Ni2In3Sn [Pn-3m]; r2SCAN meta-GGA; formation energy from the elements -0.19 eV per atom
WZn3Zr4 [#123], Al substitutional on Zn (Al_Zn) (next to 1 W, 5 Zn and 8 Zr), 1 out of 12; r2SCAN meta-GGA; a-axis lattice constant 3.373 Å; c-axis length 13.13 Å; mean dopant-site bond length (CN = 14) 3.104 Å; relative change in volume per atom 0.332 %
AuH3Ti3 [#223]; PBEsol+DMFT; largest screened d-shell local moment in the paramagnetic phase 0.196 Bohr magnetons; max. d-shell μ_inst 1.646 Bohr magnetons
Co3Nb(0001) surface [#166], t_film = 20.5 Å; DFT (PBEsol); magnetic moment per atom 0.24 μB per atom
Hf2S5SeSn [#8], two-dimensional (2D) nanosheet, 1L; r2SCAN+D3(BJ); EA 5.46 eV
FK2N2 [#2], Si substitutional on N (Si_N), 1 out of 14; r2SCAN meta-GGA; electronic density of states near the Fermi level (within about 0.4 eV) 0.370 states/eV per atom
B2CS [I-42d]; MACE-MPA-0+D3(BJ) (machine-learned potential); elastic stiffness constant C44 171.5 GPa; Poisson's ratio (Voigt–Reuss–Hill average) 0.243; speed of sound (longitudinal, polycrystalline) 11.12 km/s; transverse sound velocity v_t of the polycrystalline aggregate 6.477 km/s; Θ_D (elastic) 1026 K
VCuGa2 [P4/mmm], Ag substituting for Cu, 1 in 8; PBEsol+DMFT; largest screened d-shell local moment in the paramagnetic phase 0.345 Bohr magnetons; max. d-shell μ_inst 1.940 Bohr magnetons
ordered CuAl0.5Ga0.5Te2 [#5]; DFT (PBEsol) (remark: doubtful: the result may have an error that comes from the set-up or the analysis); conduction-band effective mass 0.11 m0
ordered Hf0.5Zr0.5NbS4 [#12], P substitutional on S (P_S) (site 1 of 4), 1 out of 16; HSE06+D3(BJ) (remark: doubtful: it includes the strain energy of another functional's geometry); ΔE_sub 1.63 eV
ordered YIn0.5Al0.5N2 [#6]; DD-r2SCANH; calculated widest DOS gap near the Fermi level E_F 2.339 eV; calculated electronic gap between occupied and empty levels 2.339 eV
Al6GaN8Y [#111], neutral N-site vacancy (V_N) (next to 3 Al and 1 Y), 32-atom supercell; r2SCAN meta-GGA; avg. 1NN radial relaxation around the defect (+ outward, − inward) -0.005 Å; maximum displacement of a host atom from its unrelaxed position 0.237 Å
In2GaAl3P6 [P3m1], neutral P vacancy (site 1 of 6), 36-atom cell; DFT (PBEsol) (remark: doubtful); net spin magnetization integrated over the cell 0.250 Bohr magnetons; highest spin moment of any atom 0.029 Bohr magnetons
TiCu3Al2 [P63/mmc], (10-10) surface, 3.5 Å film; PET-OMAD-S (machine-learned potential); γ_surf 1.92 J/m²
AuCoNSr2 [#123], neutral Co antisite on the Au site (Co_Au), supercell size: 30 atoms, reference: pure elements; r2SCAN+rVV10 (remark: doubtful: it includes the strain energy of another functional's geometry); E_f 2.34 eV
AlN6Sc5 [#47], neutral Sc-site vacancy (V_Sc) (site 3 of 3), 48-atom supercell; SCAN (remark: doubtful: the moment doesn't fit the electron count, so bands are partly filled on this k-mesh); net spin magnetization integrated over the cell 1.25 Bohr magnetons; highest spin moment of any atom 0.200 Bohr magnetons